compound & space group & system & method & remark & result \\
\hline
titania(B) & - & uniaxial strain ε = +2% along [010] & GFN1-xTB (tight binding) & - & strain energy per atom 2.131 meV per atom; applied uniaxial stress (σ > 0 for tension) 3.173 GPa \\
wurtzite zinc(II) oxide & - & uniaxial strain ε = -1.2% along [0001] & r²SCAN & - & strain energy per atom 0.753 meV per atom; applied uniaxial stress (σ > 0 for tension) -1.669 GPa \\
Sr2AsF & P4/mmm & -1% biaxial strain in the (001) plane & DFT-LDA & - & strain energy per atom 2.526 meV per atom; mean in-plane stress (negative in compression) -1.692 GPa \\
TiTaW6 & #47 & biaxial ε∥ = +1.6%, (001) plane & EAM (force field) & - & strain energy per atom 10.98 meV per atom; mean in-plane stress (negative in compression) 6.682 GPa \\
Ag4TeO5 & P-1 & +2% biaxial strain in the (010) plane, other dimensions held & SevenNet-l3i5 (machine-learned potential) & - & strain energy per atom 4.318 meV per atom; mean in-plane stress (negative in compression) 2.203 GPa \\
DyLaRu6C4 & #191 & biaxial ε∥ = +1.2%, (11-20) plane & PET-OMat-S (machine-learned potential) & - & strain energy per atom 5.615 meV per atom; mean in-plane stress (negative in compression) 5.687 GPa \\
Bi2TiWO8 & #5 & uniaxial strain ε = +2.4% along [010] & PET-OMat-S+D3(BJ) (machine-learned potential) & - & strain energy per atom 2.828 meV per atom; applied uniaxial stress (σ > 0 for tension) 2.774 GPa \\
Hf2NbTiO8 & #111 & (001)-plane biaxial strain: +1.5%, cell clamped out of plane & GGA-PBEsol & doubtful: the cells may be in different spin or electronic states, so their differences needn't come from the stated change & strain energy per atom 6.633 meV per atom; mean in-plane stress (negative in compression) 7.430 GPa \\
TaNiAl2 & #119 & uniaxial strain ε = +1% along [110] & EAM (force field) & doubtful: it relaxed to a cell whose proportions differ from the given one's by over 8% & strain energy per atom 0.322 meV per atom; applied uniaxial stress (σ > 0 for tension) 0.657 GPa \\
Ru11Mo & #25 & uniaxial strain ε = +2% along [100] & GFN1-xTB (tight binding) & - & strain energy per atom 5.274 meV per atom; applied uniaxial stress (σ > 0 for tension) 5.534 GPa \\
2H-germanium & - & uniaxial strain ε = +2% along [11-20] & Tersoff (force field) & - & strain energy per atom 3.986 meV per atom; applied uniaxial stress (σ > 0 for tension) 2.820 GPa \\
fluorite-type cobalt disilicide & #225 & biaxial ε∥ = -1.5%, (001) plane & PET-OMat-S (machine-learned potential) & - & strain energy per atom 5.040 meV per atom; mean in-plane stress (negative in compression) -3.947 GPa \\
GeSi5N8 & Pm & -1% biaxial strain in the (001) plane & GFN1-xTB (tight binding) & - & strain energy per atom 2.343 meV per atom; mean in-plane stress (negative in compression) -3.273 GPa \\
BaCaCr2O6 & #123 & (001)-plane biaxial strain: -3%, cell clamped out of plane & MACE-MPA-0 (machine-learned potential) & not the ground state & strain energy per atom 23.97 meV per atom; mean in-plane stress (negative in compression) -11.58 GPa \\
cadmium(II) fluoride & #136 & biaxial ε∥ = -1.2%, (001) plane & GGA-PBEsol & - & strain energy per atom 1.632 meV per atom; mean in-plane stress (negative in compression) -1.079 GPa \\
SnPtTe4 & - & sheet, in-plane εxx = εyy = +2.4% & GGA-PBEsol & - & strain energy per atom 10.48 meV per atom; average in-plane stress σ2D (+ tensile, − compressive) 1.464 N/m \\
thallium(I) chloride & #225 & sheared by +2.25% between the [110] and [001] axes & PET-MAD-S 1.6 (machine-learned potential) & - & strain energy per atom 0.118 meV per atom; stress in shear 0.047 GPa \\
SnGeSi2O8 & #1 & uniaxial strain ε = +1.6% along [001] & GGA-PBE & - & strain energy per atom 1.179 meV per atom; applied uniaxial stress (σ > 0 for tension) 1.534 GPa \\
InGa3P4 & #8 & biaxial ε∥ = +1.2%, (100) plane & GFN1-xTB (tight binding) & - & strain energy per atom 2.975 meV per atom; mean in-plane stress (negative in compression) 1.685 GPa \\
Cd2SSe & #160 & sheared by +5.4% between the [11-20] and [0001] axes & vdW-DF2 & - & strain energy per atom 2.876 meV per atom; stress in shear 0.580 GPa \\
hafnium orthosilicate & #65 & uniaxial strain ε = -1.5% along [001] & PET-OMat-S (machine-learned potential) & - & strain energy per atom 2.631 meV per atom; applied uniaxial stress (σ > 0 for tension) -5.568 GPa \\
ε-iron & - & uniaxial strain ε = +3% along [11-20] & PET-OMAD-S (machine-learned potential) & - & strain energy per atom 11.30 meV per atom; applied uniaxial stress (σ > 0 for tension) 11.84 GPa \\
HfSnPtSe6 & #156 & uniaxial strain ε = +1% along [1-100] & SevenNet-0+D3(BJ) (machine-learned potential) & - & strain energy per atom 0.474 meV per atom; applied uniaxial stress (σ > 0 for tension) 0.649 GPa \\
Sn2GeSi3N8 & Pm & -3.6% uniaxial strain along [001] & SevenNet-0 (machine-learned potential) & - & strain energy per atom 7.140 meV per atom; applied uniaxial stress (σ > 0 for tension) -4.460 GPa \\